r2SCAN meta-GGA run on Cu2Fe2Zr3P4 (space group P-3m1) finished: principal component of the electric field gradient at the iron site = -1.69 ×10²¹ V/m², η_Q(Fe) = 0.85, principal component of the electric field gradient at the copper site = -0.59 ×10²¹ V/m², η_Q(Cu) = 0.08, magnitude of the Cu quadrupole coupling constant = 3.16 MHz, highest Cu NQR frequency = 1.58 MHz
r²SCAN+rVV10 run on EuBaI4 (space group C2/c) finished: principal component of the electric field gradient at the barium site = -2.90 ×10²¹ V/m², η_Q(Ba) = 0.93, magnitude of the Ba quadrupole coupling constant = 16.5 MHz, highest Ba NQR frequency = 9.39 MHz, principal component of the electric field gradient at the europium site = -4.79 ×10²¹ V/m², η_Q(Eu) = 0.36